DFT results

Calculations on cubic YbAg2 in Fd-3m with PET-OMat-S (machine-learned potential) (remark: without LO-TO splitting) yield a highest zone-center phonon of 224 cm⁻¹.

Calculations on orthorhombic RhPt5 in Cmmm with HSEsol yield a bulk modulus of 304 GPa.

Calculations on cubic MnAg2Sn in Fm-3m (fixed MnPd2Sn cell) with LDA yield a density of states within about 0.2 eV of the Fermi level of 0.415 states/eV per atom, a mean Fermi velocity of 5.977 10⁵ m/s, a spin polarisation near the Fermi level of -35.95 % and a largest spin moment on one atom of 3.397 μB.

With r²SCAN, we obtain for tetragonal ordered Al0.8Ga0.2P in I-4 (fixed Al4GaAs5 cell) an elastic Debye temperature of 517.4 K.

Calculations on trigonal Ni2AgCuSn4 in P-3m1 with r²SCAN yield a formation energy of -0.09 eV per atom.

Calculations on monoclinic Hf2TiTaO8 in C2/m with PET-OMat-S (machine-learned potential) yield a bulk modulus of 209 GPa.

With GGA-PBEsol, we obtain for rhombohedral CdMoF6 in R-3 (+0.8% biaxial strain parallel to (0001)) a magnetic moment of 0.25 μB per atom.

Calculations on Bi2MoO6 in I-42m with GGA-PBEsol yield an electron effective mass of 0.74 electron masses.

With GGA-PBEsol, we obtain for Th4N2As2SO in C222 a theoretical band gap of 0.31 eV.

With PBEsol+DMFT, we obtain for orthorhombic La2NiP in Pnma a theoretical band gap of 0.00 eV.

With HSE, we obtain for rhombohedral Pb2SiGe2 in R3m a density of states within about 0.2 eV of the Fermi level of 0.207 states/eV per atom.

With HLE16, we obtain for rhombohedral Mg3Zn4Se7 in R3m a theoretical smallest direct gap of 2.816 eV.